DFT results

Formula & Symmetry & Functional & Result \\
\hline
ZrNi₃ & No. 166 & r2SCAN meta-GGA & zirconium 4d occupation number per atom 3.2; mean energy of the filled zirconium 4d states measured from the Fermi level -3.23 eV; nickel 3d occupation number per atom 8.9; mean energy of the filled nickel 3d states measured from the Fermi level -2.28 eV \\
Y2NiRh3As4 & P-4m2 & r2SCAN meta-GGA & net spin moment 0.00 μB/atom \\
NiTcO5 & C2/c & r²SCAN+U & VB1–VB2 splitting in the spin channel of the VBM 0.13 eV \\
BaSn₅ & No. 191 & r2SCAN meta-GGA & hyperbolic window width 0.56 eV; absorptive part ε2 of the interband dielectric function averaged from 800 to 2500 nm 46 \\
Tl2YBiSe4 & P2/m & r²SCAN+rVV10 shifted to the HSE06 gap & calculated absorption edge offset above Eg 0.81 eV; direct optical absorption onset E_onset at 10 μm⁻¹ 2.33 eV; α_direct at λ = 589 nm 6.7 per μm; maximum theoretical PV efficiency for a 0.5-micrometer-thick absorber (direct absorption only) 13.0 % \\
Ag₂BrF₂ & No. 71 & r2SCAN meta-GGA & V/N 20.0 Å^3/atom \\
In4SeS5 & Pmmn & r²SCAN+rVV10 & electron m* (∥ b) 0.14 mₑ; electron effective mass along c 0.15 mₑ; electron effective mass along a 0.16 mₑ \\
La₂Ir₄GeP₃ & No. 115 & r2SCAN meta-GGA & germanium 4s occupation number per atom 1.3; mean energy of the filled germanium 4s states measured from the Fermi level -9.44 eV; germanium 4p occupation number per atom 2.7; mean energy of the filled germanium 4p states measured from the Fermi level -4.15 eV; phosphorus 3p occupation number per atom 3.4; mean energy of the filled phosphorus 3p states measured from the Fermi level -5.19 eV \\